We ran ωB97M-V//ωB97X-D3(BJ) on the gas-phase dissociation IrCl(OH) → IrCl + OH (remark: not checked against measurements) and found that its bond dissociation energy at 0 K is 3.77 eV. We ran HSE06-D3(BJ)//r²SCAN+rVV10 on the etch step (*Si)3SiF + HCl(g) → (*Si)2SiClF + *SiH (HCl breaking the Si-Si back bond) on slab of Si(111) whose top-layer atoms are each capped with one F (periodic slab with a lateral area of 1.15 nm²) (remark: r2SCAN+rVV10 missed its lab check on barriers) and found that its activation barrier (from the adsorbed state) is 1.93 eV, its transition-state energy (relative to the separated reactants) is 1.82 eV, its reverse barrier is 1.86 eV and its overall barrier (largest rise from any state to a later one) is 1.93 eV. We ran CCSD(T)//ωB97X-D3(BJ) on the gas-phase dissociative ionization e⁻ + CF3C≡CH → CF2CCH⁺ + F + 2 e⁻ (parent molecule: 3,3,3-trifluoropropyne) and found that its thermochemical threshold energy at 0 K is 13.21 eV. We ran harmonic transition-state theory on optB88-vdW//rev-vdW-DF2 on the reaction Ru(C6H6)(chd)* + O* → Ru(C6H6)* + cyclo[CH(O)CH2CH2CHCHCH]* on Ru(0001) precovered with 5.0 O per nm² (1.59 nm² cell, chd: 1,3-cyclohexadiene) (remark: the same calculation in rev-vdW-DF2 missed its lab check on clean surfaces' barriers; only an estimate, as no saddle converged; may be too fast, as any rise to the separated fragments isn't counted) and found that its log10 of the forward rate constant in s⁻¹ (200 °C, per site at unit coverages) is -32.2, its log10 of the forward rate constant in s⁻¹ (300 °C, per site at unit coverages) is -24.2 and its log10 of the forward rate constant in s⁻¹ (400 °C, per site at unit coverages) is -18.6. We ran HSE06 on r²SCAN geometries on an O atom (bonded to 2 In, 1 Ga and 1 Zn; 3.35 Å from the defect) at interstitial H (charge +1; as a hydroxyl; nearest metals Ga at 2.3 Å, Ga at 2.4 Å, In at 2.6 Å, Ga at 3.0 Å and Ga at 3.0 Å) in a-InGaZnO₄ obtained at a quenching rate of 3 K ps⁻¹ (remark: such values missed their lab check; a learned potential made the glass) and found that its quadrupole coupling C_Q of ¹⁷O is 2.16 MHz. When a free-standing (110) slab, 1.88 nm thick, of cubic Nb [Im3̄m] (thickness of 8 atomic planes) is calculated with RPBE on rescaled r²SCAN geometries (remark: not checked against measurements), the excess energy over the bulk crystal (0 K) is 0.236 eV/atom and the excess energy per nominal surface area (0 K) is 1.91 J/m². We ran HSE06 on a water interstitial (H2O or 2 OH) in amorphous In-Ga-Zn oxide of atomic ratio In:Ga:Zn = 10:1:1 (at a site beside a void where it rests at charge 0 as two hydroxyls, with O bonded to In at 2.12 Å, In at 2.29 Å, In at 2.30 Å, and O bonded to In at 2.09 Å, In at 2.14 Å) (remark: a learned potential made the glass; not checked against measurements, and a related check on crystals missed; one site in one model) and found that its energy as two hydroxyls less that as the whole molecule is -0.30 eV. When the F(O) defect in baddeleyite-type HfO₂ (Wyckoff position 4e, coordinated by 3 Hf and 1 O at an average distance of 2.19 Å) is calculated with HSE06 (remark: a charge may not be stable; this method missed its lab check on levels), the zero phonon line (hole capture at charge 0) is 5.50 eV, the relaxation energy (hole capture at charge 0) is 0.99 eV, the mean phonon energy (hole capture at charge 0) is 64 meV, the lower bound on the Huang Rhys factor (hole capture at charge 0) is 15.5, the classical barrier to nonradiative capture (hole capture at charge 0) is 5.14 eV and the emission peak if radiative (hole capture at charge 0) is 4.51 eV. When the Ge(Si)–C(Si) complex in alpha-quartz SiO₂ (charge +1, spin 1/2, about C1 symmetry, nucleus: O with 2 Si at 1.60 to 1.62 Å, 2.57 Å from the atom with the most spin) is calculated with HSE06, the principal ¹⁷O hyperfine value (smallest in size) is 6.94 MHz, the principal ¹⁷O hyperfine value (middle in size) is 6.97 MHz, the principal ¹⁷O hyperfine value (largest in size) is -22.4 MHz and the core-polarization part of the isotropic ¹⁷O hyperfine coupling is 7.90 MHz. When Cl⁺ fragment ion production via e⁻ + GeCl₃(OSiH₃) → GeCl₂(OSiH₃) + Cl⁺ + 2e⁻ in the gas phase is calculated with ωB97M-V//ωB97X-D3(BJ) (remark: not checked against measurements), the thermochemical threshold energy at 0 K is 16.86 eV. We ran rev-vdW-DF2 on the reaction N2H4* → 2 NH2* on Rh(211) (remark: not checked against measurements) and found that its reaction energy (each species adsorbed separately) is -2.10 eV. When body-centered cubic Mo is calculated with RPBE (remark: not checked against measurements), the ballistic conductance per area (across the (001) plane) is 1.24 ×10¹⁵ S/m², the ballistic conductance per area (across the (110) plane) is 1.16 ×10¹⁵ S/m², the ballistic conductance per area (across the (111) plane) is 1.22 ×10¹⁵ S/m² and the ballistic conductance per area (mean over all planes) is 1.21 ×10¹⁵ S/m².